Simulation summary

compound & case & method & remark & result \\
\hline
OH/H-terminated Si(100)-(2×1) (one of each per dimer, all OH on the same side of the dimer row) & band of the antisymmetric C-H stretch of CH3 bonded to C (6 modes per cell) at the reacting site after the step O-H* + Hf(NEtMe)4 → O-Hf(NEtMe)3* + HNEtMe, 1.2 nm² surface cell & rev-vdW-DF2 & the product may have lower forms & harmonic wavenumber (intensity-weighted mean) 3005 cm-1 \\
(0001) surface of β-Si3N4 bearing 6.0 NH2 and 6.0 NH per square nanometer & band of the free N-H stretch of weakly hydrogen-bonded NH2 bonded to Si (one mode per cell) at the reacting site after the step N-HfCl3* + NH3 → N-HfCl2(NH2)* + HCl (earlier: HfCl4 binds at N-H and loses Cl as HCl), 1.5 nm² surface cell & rev-vdW-DF2 & such values missed their lab check in r2SCAN+rVV10; the product may have lower forms & harmonic wavenumber 3444 cm-1 \\
(-111) facet of monoclinic HfO2 hydroxylated to 2.3 terminal and 2.3 bridging OH sites per nm² & band of the rock of CH3 bonded to Si (mixed with the bend of OH bonded to two Hf; antisymmetric Si-C stretch of CH3 bonded to Si; the 2nd highest in wavenumber of 3 such; 2 modes per cell) at the reacting site after the step O-H* + SiMe3Cl → O-SiMe3* + HCl, 1.3 nm² surface cell & rev-vdW-DF2 & such values missed their lab check in r2SCAN+rVV10; the product may have lower forms & harmonic wavenumber (intensity-weighted mean) 762 cm-1 \\
(101) surface of α-cristobalite SiO2 with 4.9 Q³ silanols/nm² & band of the Hf-O stretch of OH bonded to Hf (mixed with the motion of the slab's own bonds; the highest in wavenumber of 3 such; one mode per cell) at the reacting site before the step Hf-O-H* + ZrCl4 → Hf-O-ZrCl3* + HCl (earlier: HfCl4 binds at O-H and loses Cl as HCl, then H2O replaces the grafted group's Cl with OH, releasing HCl (three times)), 1.6 nm² surface cell & rev-vdW-DF2 & such values missed their lab check in r2SCAN+rVV10; less sure, as it couples to atoms that were held & harmonic wavenumber 682 cm-1 \\